{"formula": "amorphous InGaZnO4 capped with amorphous Al2O3", "case": "Al atom (bonded to 3 O at 1.68 to 1.74 Å and 1 S at 2.21 Å; bonded to the added S; 2.2 Å into the amorphous Al2O3 from the interface) at an O vacancy with added S (charge 0; 0.3 Å into the amorphous Al2O3 from the interface) in a stack", "xc": "r2SCAN ΔSCF on HSE06 geometries", "remark": "atoms' shifts narrowly missed their lab check; one small model of the interface; includes a wider rearrangement of the stack; the frozen core made Al's shifts 12% off in test molecules", "Al 2p CLS vs. the same atom with the defect absent [eV]": -0.33}